First-principles data

transition-state theory on r2SCAN+rVV10 run on amorphous SiO₂ surface bearing 4.1 OH groups per nm², (dimethylamino)dimethyl(3,3,3-trifluoropropyl)silane adsorbed, A = 1.45 nm² per cell (remark: not checked against measurements; one patch of a glass that a learned potential made; the slab has a lower form) finished: E_a(molecular desorption, 250 °C) in the Arrhenius rate law = 1.08 eV, log₁₀ of the Arrhenius prefactor for desorption of the intact molecule, in s⁻¹, at 250 °C = 19.5, log10[k_des,mol (s⁻¹)] at 150 °C = 6.6, log10[k_des,mol (s⁻¹)] at 250 °C = 9.1, log10[k_des,mol (s⁻¹)] at 350 °C = 10.8, log10[k_des,mol (s⁻¹)] at 450 °C = 11.9
transition-state theory on optB88-vdW//r2SCAN+rVV10 run on a-Si₃N₄ with 4.3 NH₂/nm² and 4.3 NH/nm², MoO2Cl2 adsorbed on a full inhibitor layer of trichloro(propyl)silane (bound by Si(nPr)Cl3 + H* → SiC3H7Cl2* + HCl; 2.6 per nm²), less one molecule per cell,, A = 1.16 nm² per cell (remark: not checked against measurements; one patch of a glass that a learned potential made; the slab has a lower form; with estimated vibrations) finished: E_a(molecular desorption, 400 °C) in the Arrhenius rate law = 0.56 eV, log10[k_des,mol (s⁻¹)] at 250 °C = 11.0, log10[k_des,mol (s⁻¹)] at 400 °C = 12.2, log10[k_des,mol (s⁻¹)] at 550 °C = 13.0